Simulation summary

We ran r²SCAN on the (1 0 0) surface plane of AsF5ORb2 in I4mm, #107 (5.9 Å thick) and found that its calculated bandgap energy is 4.4 eV.